| Crystal | Space group | Case | Theory | Remark | Substitution energy E<sub>sub</sub> [eV] |
|---|---|---|---|---|---|
| Sc5Si3 | P63/mcm | Pb substituting for Si, 1 in 12 | rMS-RPBEl | doubtful: it includes the strain energy of another functional's geometry | 0.83 |
| GaCuZr | Pnma | lithium incorporated on the copper sublattice, 1-in-8 replacement | SevenNet-0 (machine-learned potential) | - | 0.53 |
| A15 IrMo<sub>3</sub> | - | gold incorporated on the molybdenum sublattice, 1-in-24 replacement | r2SCAN+SOC | doubtful: it includes the strain energy of another functional's geometry | 0.98 |
| Mo<sub>2</sub>MgO<sub>5</sub> | Cmcm | sulfur incorporated on the oxygen sublattice (next to 1 Mg and 3 Mo), 1-in-30 replacement | r2SCAN+D3(BJ)-ATM | doubtful: the cells may differ in a second way, such as a distortion that only some of them made, so their differences needn't come from the stated change | 2.01 |
| hexagonal InNi<sub>3</sub> | - | antimony incorporated on the indium sublattice, 1-in-6 replacement | vdW-DF-cx | doubtful: it includes the strain energy of another functional's geometry | -0.37 |
| NpCuPO | P4/nmm | Y substituting for Np, 1 in 8 | DFT-r2SCAN | - | -2.08 |
| AlGa<sub>2</sub>Hf<sub>2</sub> | P4/mbm | scandium incorporated on the hafnium sublattice, 1-in-16 replacement | DFT-HSE06 | - | -0.54 |
| BiSnAu<sub>3</sub>In<sub>4</sub> | P3m1 | lead incorporated on the indium sublattice (site 2 of 4), 1-in-16 replacement | r2SCAN+SOC | doubtful: it includes the strain energy of another functional's geometry | 0.47 |